Simulation summary

1. ZrWSe3Te (P3m1): DFT (LDA) mean atomic volume 22 Å³/atom
2. Zr4CP4 (#139), +1.5% biaxial strain in the (001) plane: DFT-PBEsol mean atomic volume 24 Å³/atom
3. Ta3Mo2 (Fmmm): SevenNet-l3i5 (machine-learned potential) mean atomic volume 17 Å³/atom
4. Hg3S2Te (#5), +3.6% biaxial strain in the (100) plane: rVV10 mean atomic volume 29 Å³/atom